rev-vdW-DF2 run on H2O2(ads) → OOH(ads) + H(ads) on Rh(111) at a PF3 precoverage of 3.0 nm⁻², in-plane cell area 1.01 nm² (remark: this method missed its lab check on clean surfaces' barriers; only an estimate, as no saddle converged; the clean surface's value is doubtful; further bonds break past the saddle) finished: coverage-induced shift of the transition-state energy from its clean-surface value, both relative to the gas phase = -0.03 eV
r2SCAN+rVV10//rev-vdW-DF2 run on elementary step HCOOH* ⟶ CHOH* + O* on an Ir(211) surface precovered with hexafluoroacetylacetonate at 1.6 nm⁻², 1.82 nm² cell, hfac: hexafluoroacetylacetonate (remark: the same calculation in rev-vdW-DF2 missed its lab check on clean surfaces' barriers; the clean surface's cell may differ in width) finished: coverage-induced shift of the transition-state energy from its clean-surface value, both relative to the gas phase = -0.03 eV
optB88-vdW//rev-vdW-DF2 run on the reaction Ru(CH2CHCHCH2)(PhEt)* → Ru(CH2CHCHCH)(PhEt)* + H* on Ru(10-15) precovered with 5.9 NH per nm², 1.69 nm² cell, PhEt: ethylbenzene (remark: the same calculation in rev-vdW-DF2 missed its lab check on clean surfaces' barriers; the layer rearranges into a higher form than its reference, and a lower one may exist; the search may have missed a lower arrangement of the layer; it binds differently on the clean surface) finished: coverage-induced shift of the transition-state energy from its clean-surface value, both relative to the gas phase = 1.52 eV
r2SCAN+rVV10//rev-vdW-DF2 run on elementary step CH3OH* → CH3* + OH* over Mo(110) at an (EtCp) precoverage of 2.3 per nm², in-plane cell area 1.75 nm² (remark: the same calculation in rev-vdW-DF2 missed its lab check on clean surfaces' barriers; it binds differently on the clean surface; the clean surface's cell may differ in width) finished: coverage-induced shift of the transition-state energy from its clean-surface value, both relative to the gas phase = 0.31 eV
r2SCAN+rVV10//rev-vdW-DF2 run on SiH2I2(ads) → SiHI2(ads) + H(ads) on WSi2(112) (tetragonal, Si termination, O precoverage 12.9 nm⁻²), in-plane cell area 1.24 nm² (remark: the same calculation in rev-vdW-DF2 missed its lab check on clean surfaces' barriers; the surface itself rearranges; may include a further rebuilding of the surface; it binds differently on the clean surface) finished: coverage-induced shift of the transition-state energy from its clean-surface value, both relative to the gas phase = 0.86 eV
rev-vdW-DF2 run on reaction CoCp(CO)2* → Co(cyclo[CCHCHCHCH])(CO)2* + H* on Co/Si-terminated CoSi(100) precovered with 14.1 Si per nm², in-plane cell area 1.56 nm² (remark: this method missed its lab check on clean surfaces' barriers; the barrier may be too high, as the path starts above the reactants' lowest state; the surface itself rearranges; it binds differently on the clean surface) finished: coverage-induced shift of the transition-state energy from its clean-surface value, both relative to the gas phase = 2.23 eV
rev-vdW-DF2 run on Si2H6* dissociation into SiH3SiH2* and H* on Si-terminated TaSi2(10-12) with 6.5 preadsorbed I atoms per nm², in-plane cell area 1.53 nm² (remark: this method missed its lab check on clean surfaces' barriers; the surface itself rearranges; the layer rearranges into a higher form than its reference, and a lower one may exist; the search may have missed a lower arrangement of the layer; it binds differently on the clean surface; the clean surface's value is doubtful) finished: coverage-induced shift of the transition-state energy from its clean-surface value, both relative to the gas phase = 2.09 eV
r2SCAN+rVV10//rev-vdW-DF2 run on elementary step Si3H8* → SiH3SiHSiH3* + H* on the F-precovered (10.1 per nm²) Si-terminated RhSi(011) surface of MnP type, axes b < a < c, in-plane cell area 1.58 nm² (remark: the same calculation in rev-vdW-DF2 missed its lab check on clean surfaces' barriers; the layer has a lower arrangement that the search missed; the surface itself rearranges; counts from the reactant's rearranged layer; the top may be too high, as its layer is in a higher form than the reactant's; may include a further rebuilding of the surface; the clean surface was searched harder than the layer; DFT didn't follow the whole path; it binds differently on the clean surface) finished: coverage-induced shift of the transition-state energy from its clean-surface value, both relative to the gas phase = -0.64 eV
r2SCAN+rVV10//rev-vdW-DF2 run on the reaction Ti(CH3)2Cp2* → Ti(CH3)2(Cp)* + (Cp)* on Si-terminated C54-TiSi2(111) precovered with 8.8 Si per nm², 1.82 nm² cell (remark: the same calculation in rev-vdW-DF2 missed its lab check on clean surfaces' barriers; the search may have missed a lower arrangement of the layer; it binds differently on the clean surface) finished: coverage-induced shift of the transition-state energy from its clean-surface value, both relative to the gas phase = 0.07 eV
RPBE//rev-vdW-DF2 run on the reaction SiH2I2* → SiHI2* + H* on Si-terminated PtSi(011) (axes b < a < c) precovered with 10.1 F per nm², 1.58 nm² cell (remark: the layer has a lower arrangement that the search missed; the surface itself rearranges; counts from the reactant's rearranged layer; the top may be too high, as its layer is in a higher form than the reactant's; may include a further rebuilding of the surface; it binds differently on the clean surface) finished: coverage-induced shift of the transition-state energy from its clean-surface value, both relative to the gas phase = 0.58 eV
optB88-vdW//rev-vdW-DF2 run on the reaction Al(C2H5)3* → Al(C2H5)2* + C2H5* on Al/Ni-terminated NiAl(110) precovered with 1.2 iPr-amd per nm², 1.64 nm² cell, iPr-amd: N,N'-diisopropylacetamidinate (remark: the same calculation in rev-vdW-DF2 missed its lab check on clean surfaces' barriers; an earlier saddle may be higher; the clean surface's cell may differ in width) finished: coverage-induced shift of the transition-state energy from its clean-surface value, both relative to the gas phase = 0.60 eV
RPBE//rev-vdW-DF2 run on SiHCl3* → SiCl3* + H* on Ni/Si-terminated NiSi(111) with 1.9 Me-amd per nm², 1.54 nm² cell, Me-amd: N,N'-dimethylacetamidinate (remark: the layer rearranges into a higher form than its reference, and a lower one may exist; the search may have missed a lower arrangement of the layer; the clean surface's cell may differ in width) finished: coverage-induced shift of the transition-state energy from its clean-surface value, both relative to the gas phase = -0.26 eV